Calculated properties

| formula | symmetry | case | theory | remark | result |
|---|---|---|---|---|---|
| K3GaH6 | Fm-3m, no. 225 | - | PET-OMAD-S (machine-learned potential) | - | formation enthalpy -0.13 eV/atom |
| Al3PAsSb | C2221, no. 20 | neutral Sb-on-P antisite, 24 atoms per supercell | DSH | - | calculated maximum gap around the Fermi energy 1.609 eV; calculated energy separation between the highest filled and lowest empty states 1.609 eV |
| romarchite (SnO) | - | Te on the Sn site, 1/16 substitution | mBEEF | - | average DOS within approximately ±0.4 eV of the Fermi level 0.055 states/eV per atom |
| MgAu7Al2(110) slab | I4/mmm, no. 139 | film thickness 8.5 Å | DFT (PBEsol) | - | average DOS within approximately ±0.2 eV of the Fermi level 0.294 states/eV per atom |
| MgCd2STe2 | P3m1 | - | PET-MAD-S 1.6+D3(BJ) (machine-learned potential) | - | formation enthalpy -0.78 eV/atom |
| Ti5Pt4Pd | P4/mmm, no. 123 | - | OFR2 | - | calculated band gap 0.00 eV |
| Ba2Hf3O8 | C2/m | S substituting for O (site 1 of 3), 1 in 16 | SG4 | - | calculated maximum gap around the Fermi energy 3.860 eV; calculated energy separation between the highest filled and lowest empty states 3.860 eV |
| Zn5SSe2Te2 | I-4m2, no. 119 | Au on the Zn site (next to 4 Te), 1/15 substitution | HSE06 hybrid DFT | doubtful: it includes the strain energy of another functional's geometry | substitutional energy 1.78 eV |
| W2Al(11-20) slab | P-3m1, no. 164 | film thickness 13.3 Å | HSE06 hybrid DFT | doubtful: it includes the strain energy of another functional's geometry | E_surf 2.78 J/m^2 |
| Mg2Zr2Ti | I4/mmm | (110) surface, 4.3 Å film | DFT-LDA | doubtful: it includes the strain energy of another functional's geometry | E_surf 1.43 J/m^2 |
| AgZn2AlO4 | I-42m, no. 121 | N on the O site, 1/20 substitution | r2SCAN meta-GGA | - | total spin moment per cell 1 μ_B; maximum local spin moment 0.396 μ_B |
| CaThBr6 | Pmma, no. 51 | two-dimensional structure, layer number N = 1 | HSE06+D3(BJ) | doubtful: a label or description may not fit the structure that was computed | electron affinity 3.92 eV |
| NbVAl6 | P4/mmm, no. 123 | - | AM05 | - | average DOS within approximately ±0.4 eV of the Fermi level 0.242 states/eV per atom |
| SrNi2Al9 | P6/mmm, no. 191 | neutral vacancy on the Al sublattice (10-fold site), pure-element reservoirs, 24-atom supercell | DFT (PBEsol) | - | defect formation energy 1.11 eV |
| SO3 | P21/c, no. 14 | vanadium on the S site, 1/8 substitution | DFT (PBEsol) | doubtful: it includes the strain energy of another functional's geometry | substitutional energy -2.49 eV |
| Fe5Ni | P-1, no. 2 | - | MEAM (force field) | - | volume 11.7 Å³ per atom |
| KLiMgO2(110) slab | C2/m, no. 12 | film thickness 9.5 Å | HSE06 hybrid DFT | - | average nearest-neighbour interatomic distance 1.999 Å; slab thickness between the outermost nuclei 9.047 Å; shortest interatomic distance 1.726 Å |
| angelellite (Fe4As2O11) | P-1, no. 2 | - | TM | not the ground state; doubtful: it includes the strain energy of another functional's geometry | formation enthalpy -1.24 eV/atom |
| HfSnSe2Te2 | C2/m | (010) surface, 7.7 Å film | DFT-LDA | doubtful: the gap is so narrow that the bands may be crossed or inverted | calculated minimum direct energy gap 0.134 eV |
| Cs2CeI6 | P-3m1, no. 164 | - | r2SCAN meta-GGA | - | volume 47.9 Å³ per atom |
| Rb2Zn3O4 | C2/c | neutral Zn vacancy (site 2 of 2), 36-atom cell, from the pure elements | mBEEF | doubtful: it includes the strain energy of another functional's geometry | defect formation energy 4.86 eV |
| PdZn7 | Fm-3m, no. 225 | neutral Pd-on-Zn antisite (next to 2 Pd and 10 Zn), 32 atoms per supercell | r2SCAN meta-GGA | - | average DOS within approximately ±0.4 eV of the Fermi level 0.218 states/eV per atom |
| Mn2Ag2AlS6(010) slab | C2/m, no. 12 | film thickness 10.1 Å | HSE06 hybrid DFT | doubtful | calculated band gap 0.58 eV |
| Mg2ZrRh(110) slab | P4mm, no. 99 | film thickness 4.6 Å | r2SCAN meta-GGA | - | average DOS within approximately ±0.2 eV of the Fermi level 0.743 states/eV per atom |